Simulation summary

## CaNa2OF2 (P4/mmm, no. 123), -1% biaxial strain in the (001) plane
PET-OMat-S+D3(BJ) (machine-learned potential) results
strain-induced change in total energy: 1.086 meV per atom
half-trace of the in-plane stress tensor (compression negative): -1.101 GPa

## GeSi5 (C2/m, no. 12), -1.5% uniaxial strain along [001]
GFN1-xTB (tight binding) results
cell volume per atom: 22.2 Å³ per atom

## ZrSe2 (P-3m1, no. 164)
PBE+D3(BJ) results
min. optical phonon freq. at Γ (imag. as negative): 111.8 1/cm

## ordered Ga0.2Al0.8P0.2As0.8 (R3m, no. 160), +2% biaxial strain in the (0001) plane, other dimensions held
DFT-PBE results
mean nearest-neighbor separation: 2.477 Å
distance from arsenic to the closest atom in its first coordination shell: 2.494 Å
maximum first-shell bond length around arsenic: 2.512 Å

## BiS2 (C2/m, no. 12), -1.6% uniaxial strain along [100]
DFT-PBEsol results
cell volume per atom: 23.1 Å³ per atom

## Li5Sb (R32, no. 155)
PET-MAD-S 1.6 (machine-learned potential) results
cell volume per atom: 18.2 Å³ per atom

## ordered W0.5Mo0.5S0.5Te1.5 (P3m1, no. 156)
rev-vdW-DF2 results
cell volume per atom: 23.3 Å³ per atom

## TiSSe, sheet, +2% biaxial strain in its plane
DFT (LDA) results
work function φ: 5.62 eV

## Ga2Ba (P4/nmm, no. 129)
DFT (r2SCAN) results
min. optical phonon freq. at Γ (imag. as negative): 73.39 1/cm

## NbZr2TiSi4 (Pmm2, no. 25)
DFT-PBEsol results
lattice parameter a: 3.718 Å
lattice parameter b: 7.645 Å
c: 4.560 Å
volumetric mass density: 5.580 g/cm³
mean nearest-neighbor separation: 2.662 Å

## Ga2ScYN4 (P2/m, no. 10), on the lattice of YScAl2N4
DFT (LDA) results
K0: 263 GPa

## InTe (Fm-3m, no. 225)
DFT-PBEsol results
DOS within ~0.2 eV of EF: 0.502 states/eV per atom
Fermi velocity averaged over the Fermi surface: 9.314 10⁵ m/s

## ZrTiGe (Cmcm, no. 63), -2.4% biaxial strain in the (001) plane
DFT-PBEsol results
lattice parameter a: 3.735 Å
lattice parameter b: 9.785 Å
c: 5.685 Å
volumetric mass density: 6.768 g/cm³
mean nearest-neighbor separation: 2.615 Å
distance from titanium to the closest atom in its first coordination shell: 2.578 Å

## ordered Ba0.5Sr0.5ZrO3 (I-42m, no. 121)
DFT-PBEsol results
heat of formation: -3.41 eV/atom

## Cu2InAlO4 (Imm2), -1% biaxial strain in the (100) plane
DFT-PBEsol results
lattice parameter a: 3.085 Å
lattice parameter b: 22.52 Å
c: 5.364 Å
volumetric mass density: 5.932 g/cm³
mean nearest-neighbor separation: 1.870 Å
distance from indium to the closest atom in its first coordination shell: 2.135 Å

## Na2Cs2Sb2O5 (Cm, no. 8)
MACE-MPA-0 (machine-learned potential) results
K0: 15 GPa